MgAu5Ag2 (I4/mmm) was studied in EAM (force field), where its lowest zone-centre optic mode frequency (negative when imaginary) equals 55.40 cm^-1.

Within MACE-MPA-0 (machine-learned potential), ScGaTa2O8 (Cm) is found to have a lowest zone-centre optic mode frequency (negative when imaginary) of 72.09 cm^-1.

PdIrSi2 (P4mm, tetragonal) was studied in LDA, where its lowest zone-centre optic mode frequency (negative when imaginary) equals 125.3 cm^-1.

Within PET-OMat-S (machine-learned potential), Ti4FeAl5 (P4/mmm, tetragonal) is found to have a lowest zone-centre optic mode frequency (negative when imaginary) of 86.15 cm^-1.